First-principles data

compound; space group; method; d ln M/d ln V; bulk modulus (K) [GPa]
MoSi2O6; C2/c; r²SCAN+U; 0.10; 110
EuAg₂; Imma, no. 74; r2SCAN; 0.00; 50.9
Sc₄CoGa₃; P4/mmm, no. 123; r2SCAN; 1.54; 87.3
ordered Ba₀.₂Sr₀.₁Ca₀.₇; Cmmm, no. 65; r2SCAN; -0.11; 12.9
TiNiAu₂; Pmmn, no. 59; r2SCAN; 9.19; 175
Sc₂Fe₂Si₂C; C2/m, no. 12; r2SCAN; 12.3; 150
CuMnTeS; R3m, no. 160; r2SCAN; 0.26; 58.6
CoPdZn₆; P4/mmm, no. 123; r2SCAN; 1.30; 123
Ba₆Zn₅; Immm, no. 71; r2SCAN; 1.66; 19.3
Fe2Ni3Zn; P4/mmm; r2SCAN; 0.57; 184
HfCoRhAl; F4̄3m, no. 216; r2SCAN; 1.28; 182
ordered Fe₂Ga₀.₅Al₂.₅; Pmmm, no. 47; r2SCAN; 2.57; 109